DFT results

Task: estimate the LAK on r²SCAN geometries result for an In atom (bonded to 6 O at 2.10 to 2.28 Å) in amorphous In-Zn oxide (In:Zn = 1:1) (defect-free, quenched sample 1) (remark: such values missed their lab check, which had only other elements; a learned potential made the glass; the sign means little, as η is near 1).
Answer: ¹¹⁵In NMR quadrupolar coupling parameter C_Q 177 MHz

Task: estimate the HSE06 on r²SCAN geometries result for an In atom (bonded to 4 O; to 5 O without the defect; 2.97 Å from the defect) at interstitial H (charge +1; as a hydroxyl; nearest metals Zn at 2.2 Å, Zn at 2.4 Å, Zn at 2.7 Å, In at 2.7 Å and In at 2.9 Å) in a-InGaZnO4 (remark: such values missed their lab check, which had only other elements; a learned potential made the glass; the sign means little, as η is near 1).
Answer: ¹¹⁵In NMR quadrupolar coupling parameter C_Q 53 MHz

Task: estimate the HSE06 on r²SCAN geometries result for an In atom (bonded to 4 O; to 6 O without the defect; 2.55 Å from the defect) at an O vacancy holding one H (charge -1; as H on metal; the missing O was bonded to 3 In and 1 Ga; nearest metals In at 1.6 Å, In at 1.7 Å, In at 2.5 Å, In at 3.3 Å and In at 3.4 Å) in amorphous In-Ga-Zn oxide (In:Ga:Zn = 4:1:1) (remark: such values missed their lab check, which had only other elements; a learned potential made the glass; it may ionize in a larger cell; metals trap two of the electrons, and in HSE06 such forms are almost never as stable as charge +1).
Answer: ¹¹⁵In NMR quadrupolar coupling parameter C_Q 232 MHz

Q: What does r2SCAN meta-GGA give for an In atom (with a share of the trapped electrons; neighbours O at 2.09, 2.17, 2.18, 2.21 and 2.42 Å; nearest metal Ga at 2.80 Å; 2.01 Å from the defect) at an O vacancy (charge 0; the missing O was bonded to 2 In, 1 Ga and 1 Zn; nearest metals Ga at 1.7 Å, In at 2.0 Å, In at 2.2 Å, Zn at 2.2 Å and Zn at 3.1 Å) in a-In–Ga–Zn–O with cation ratio In:Ga:Zn = 2:1:1 (remark: such values missed their lab check, which had only other elements; a learned potential made the glass; it may ionize in a larger cell)?
A: The ¹¹⁵In NMR quadrupolar coupling parameter C_Q is 133 MHz and the quadrupolar asymmetry parameter ηQ is 0.60.

Task: estimate the LAK on r²SCAN geometries result for an In atom (bonded to 5 O; 2.50 Å from the defect) at interstitial H (charge +1; as a hydroxyl; nearest metals In at 2.5 Å, In at 2.7 Å, In at 2.7 Å, Ga at 2.8 Å and Ga at 2.9 Å) in amorphous ternary oxide containing indium and gallium in a mole ratio of 3 to 1 (remark: such values missed their lab check, which had only other elements; a learned potential made the glass; includes a lasting rearrangement of the glass).
Answer: ¹¹⁵In NMR quadrupolar coupling parameter C_Q -268 MHz

Q: What does LAK on r²SCAN geometries give for an In atom (bonded to 5 O at 2.04 to 2.39 Å) in amorphous In2O3 (defect-free, quenched sample 4) (remark: such values missed their lab check, which had only other elements; a learned potential made the glass)?
A: The ¹¹⁵In NMR quadrupolar coupling parameter C_Q is -302 MHz.

Q: What does r2SCAN meta-GGA give for an In atom (bonded to 5 O; to 6 O without the defect; 2.38 Å from the defect) at an O vacancy (charge 0; the missing O was bonded to 4 In; nearest metals In at 2.2 Å, In at 2.2 Å, In at 2.4 Å, In at 2.4 Å and In at 3.1 Å) in a-In–Ga–Zn–O with cation ratio In:Ga:Zn = 4:2:3 (remark: such values missed their lab check, which had only other elements; a learned potential made the glass)?
A: The ¹¹⁵In NMR quadrupolar coupling parameter C_Q is 181 MHz and the quadrupolar asymmetry parameter ηQ is 0.49.

Q: What does HSE06 on r²SCAN geometries give for an In atom (bonded to 5 O at 2.07 to 2.22 Å) (the higher in coupling of 2 such) in a-In–Ga–Zn–O with cation ratio In:Ga:Zn = 3:1:1 (pristine structure from quench run 2) (remark: such values missed their lab check, which had only other elements; a learned potential made the glass)?
A: The ¹¹⁵In NMR quadrupolar coupling parameter C_Q is 208 MHz.